CaMg2As2 (#164), +0.75% biaxial strain in the (0001) plane by DFT (PBEsol) (remark: without LO-TO splitting) → highest Γ-point phonon frequency 272 cm^-1
LiBeSb (#129) by DFT (PBEsol) (remark: doubtful) → electron band mass 0.64 m0
rock-salt MgO, +0.8% uniaxial strain along [001] by PBE+D3 → hole effective mass (harmonic mean over directions) 0.869 m0
NiCuAl (P3m1) by SevenNet-0 (machine-learned potential) → lowest ω_opt(Γ) (< 0 if imaginary) 108.2 cm^-1
antifluorite Mg2C by GW (G0W0@PBE) → calculated band-gap energy 1.3 eV
SrAl4 (#139) by DFT (PBE) → electronic DOS in a window of about ±0.2 eV centered on the Fermi energy 0.244 states/eV per atom
RuIr (#187) by SCAN → electronic DOS in a window of about ±0.2 eV centered on the Fermi energy 0.812 states/eV per atom
In4SbN3 (P-43m) by DFT (PBEsol) → D_calc 6.665 g/cm³, average distance from each atom to its closest neighbor 2.293 angstrom, length of lattice vector a 5.374 angstrom, mean interatomic distance between antimony and its 4 nearest neighbouring atoms 2.630 angstrom, mean interatomic distance between nitrogen and its 4 nearest neighbouring atoms 2.244 angstrom